## RbMgP (space group P4/nmm)
r²SCAN results
net magnetic moment μ: 0.00 μB/atom

## Sr2CaNiCu2 (space group Cmcm)
r²SCAN results
net magnetic moment μ: 0.00 μB/atom

## MnFe4Ga (space group P-1), (12-2) surface
r²SCAN results
E_surf: 2.04 J m-2

## WTaHf3Si3N (space group #162), (21-30) facet
PBEsol results
WF: 4.50 eV

## Ag42Rb5 (space group #65)
r2SCAN+rVV10 results
heat of formation: 0.04 eV atom⁻¹

## orthorhombic lanthanum yttriate (space group #62)
r2SCAN+rVV10 results
bulk modulus: 148 GPa

## NdNi2Ge2 (space group I4/mmm), (105) surface, no spin
r²SCAN results
E_surf: 1.31 J m-2

## Ni23Ge6Se4 (space group #8)
r2SCAN+rVV10 results
average volume per atom: 12.3 Å³ per atom

## Mn3SbON3 (space group #160)
SCAN results
ρ: 5.40 g cm⁻³
total DOS at the Fermi energy: 0.05 per eV per atom

## CoSiN2 (space group I-42d)
r2SCAN+rVV10 results
calculated E_gap: 1.17 eV

## AlFe3Si2 (space group #123)
r²SCAN results
net magnetic moment μ: 0.00 μB/atom

## ReHf (space group #227)
PBEsol results
ρ: 18.06 g cm⁻³
energy relative to competing phases: 184 meV atom⁻¹
total DOS at the Fermi energy: 0.74 per eV per atom

## vulcanite copper(II) telluride (space group #59)
vdW-DF3-opt2 results
ρ: 7.06 g cm⁻³
energy relative to competing phases: -3 meV atom⁻¹
total DOS at the Fermi energy: 0.38 per eV per atom
experiment: density 7.09 g/cm³ (orthorhombic, 298 K)

## Nd3WO6(BO3) (space group P63)
r²SCAN results
remark: 4f moments left out
net magnetic moment μ: 0.00 μB/atom

## GaNaSe2 (space group #122)
r2SCAN+rVV10 results
ρ: 4.04 g cm⁻³
energy relative to competing phases: 9 meV atom⁻¹
cohesive energy per atom: 3.39 eV atom⁻¹

## Hf3Sr8Ge5O24 (space group #221), (110) facet
r²SCAN results
E_surf: 1.49 J m-2

## Mo4VTa (space group #65)
r²SCAN results
average energy of a set of vacancies: 3.88 eV

## Ni2Co9Si26 (space group #164)
r²SCAN results
heat of formation: -0.33 eV atom⁻¹

## Zn4CdS5 (space group #156)
r2SCAN+rVV10 results
average volume per atom: 20.4 Å³ per atom

## TiZrTe2 (space group #187)
r2SCAN+rVV10 results
G-modulus: 62 GPa
Young's modulus E: 153 GPa

## HfSc2CoO6 (space group #73)
r2SCAN+U results
G-modulus: 72 GPa
Young's modulus E: 191 GPa

## InTiRh2 (space group #139)
r²SCAN results
ρ: 9.89 g cm⁻³
cohesive energy per atom: 5.26 eV atom⁻¹
total DOS at the Fermi energy: 0.314 per eV per atom

## Bi2Pr4O (space group #139)
r2SCAN+rVV10 results
G-modulus: 32 GPa
Young's modulus E: 84 GPa

## Mg4Sr3ON4 (space group #12)
an estimate of Ce³⁺'s light (r2SCAN+U ΔSCF and a learned potential's force constants, scaled to measurement) results
est. Ce(III) 5d-to-4f transition energy in emission: 1.83 eV